{"compound": "(1 0 0)-oriented LaIrGeN surface", "space_group": "P4/nmm", "system": "d_slab = 6.0 Å", "method": "r2SCAN meta-GGA", "mean distance to the nearest neighbour [Å]": 2.122, "distance between the film's outermost nuclei [Å]": 4.569, "shortest distance between two atoms [Å]": 1.907}